Calculated properties

1. Cd3HgSTe3 (P3m1), -1% uniaxial strain along [11-20]: SOGGA11 volume per atom 35.4 Å^3/atom
2. MgHg3SeTe3 (R3m), +1.6% biaxial strain in the (0001) plane: hybrid DFT (HSE06) volume per atom 34.1 Å^3/atom
3. InB$_{2}$As$_{2}$Sb (Imm2): DFT (LDA) volume per atom 18.4 Å^3/atom
4. YPtZnAl$_{2}$ (I4mm): PET-MAD-S 1.6 (machine-learned potential) volume per atom 18.4 Å^3/atom
5. Ca$_{5}$Mg (P4/mmm): DFT (PBEsol) volume per atom 37.4 Å^3/atom
6. MgLaPdSi$_{2}$ (I-4m2): MACE-MPA-0 (machine-learned potential) volume per atom 19.5 Å^3/atom
7. MgHgSn$_{2}$As$_{3}$P (P1), +1.5% isotropic strain within the (001) plane: hybrid DFT (HSE06) volume per atom 27.5 Å^3/atom
8. LiVF$_{6}$ (C2/m), uniaxial [001] strain of +2.4%: DFT (r2SCAN) (remark: doubtful: two programs disagree under PBEsol) volume per atom 12.9 Å^3/atom
9. TaNiGe (P-62m): DFT (r2SCAN) volume per atom 14.1 Å^3/atom
10. AgCu (P6$_{3}$/mmc): PET-OMat-S (machine-learned potential) volume per atom 17.0 Å^3/atom
11. Ga$_{4}$AlAs$_{2}$N$_{3}$ (P1): DFT (PBEsol) volume per atom 14.9 Å^3/atom
12. Ge$_{6}$SiC (R3m), uniaxial [0001] strain of -1%: HISS volume per atom 19.2 Å^3/atom